Computed values

At the HSE level, Br incorporated on the Cl sublattice in Cu2Te2O5Cl2 (space group P-4) (1 of 8 replaced) (remark: not the ground state) shows a theoretical occupied-unoccupied gap of 2.962 eV, a total spin magnetic moment of the cell of 8 Bohr magnetons and a highest spin moment of any atom of 0.735 Bohr magnetons.

At the vdW-DF3-opt2 level, YB (space group Cmcm) shows a density of states within about 0.4 eV of the Fermi energy of 0.688 states/eV per atom.

At the HSE03 level, the (100) Rb4OBr2 surface (space group I4/mmm) (10.8 Å thick layer) shows a theoretical E_g of 1.55 eV.

At the HSE level, ZrTi2Ir2RhIn3 (space group Amm2) (remark: doubtful: the average over energy may be far from the value at the Fermi level itself, and can even change the other way) shows a density of states within about 0.4 eV of the Fermi energy of 0.242 states/eV per atom.

At the HISS level, the (10-10) Pd7Cu4Ga surface (space group P-3m1) (3.7 Å thick layer) shows a density of states within about 0.2 eV of the Fermi energy of 0.305 states/eV per atom.

At the HSEsol level, the (10-11) Ti2Se3 surface (space group R-3c) (5.2 Å thick layer) shows a theoretical minimum direct energy gap of 0.761 eV.

According to r2SCAN+rVV10, a neutral vacancy on the P sublattice in cristobalite-type PNO (space group I2_12_12_1) (48 atoms/cell) has a theoretical widest band gap in the vicinity of the Fermi level of 1.675 eV and a theoretical occupied-unoccupied gap of 0.255 eV.

At the r²SCAN level, the (010) surface of CaBi2O4 (space group Fdd2) (14.9 Å film) (remark: doubtful: it includes the strain energy of another functional's geometry) shows a surface energy σ of 0.51 J m-2.

At the HSE level, Au incorporated on the Pt sublattice in TiCoPtAl (space group R3m) (1 of 8 replaced) (remark: doubtful) shows a total spin magnetic moment of the cell of 0.250 Bohr magnetons and a highest spin moment of any atom of 1.818 Bohr magnetons.

According to HISS, the (11-20) BaLa2Pt surface (space group R-3m) (10.6 Å thick layer) has an electron work function of 2.67 eV.

At the AM05 level, Zn incorporated on the Cu sublattice in YbCuBi (space group Cmc2_1) (1 of 8 replaced) (remark: doubtful) shows a density of states within about 0.4 eV of the Fermi energy of 0.212 states/eV per atom.

At the GGA-PBEsol level, Zr4TiZn (space group Cmmm) shows a density of states within about 0.4 eV of the Fermi energy of 1.283 states/eV per atom.

At the r²SCAN level, the (110) FeBiO4 surface (space group I4_1md) (7.3 Å thick layer) shows an avg. NN distance r_NN of 1.881 Å, a film thickness (nucleus to nucleus) of 6.604 Å and a separation of the closest pair of atoms of 1.739 Å.

At the SOGGA level, the (10-10) Y3NiGa3Sn2 surface (space group P-62m) (18.7 Å thick layer) shows an electron work function of 3.40 eV.

According to HISS, the (10-10) surface of WCr2 (space group P63/mmc) (12.4 Å film) has a density of states within about 0.2 eV of the Fermi energy of 0.538 states/eV per atom.

At the HSE12 level, the (001) FeGeO3 clinopyroxene surface (7.5 Å thick layer) shows a net magnetization of 0.80 μB per atom.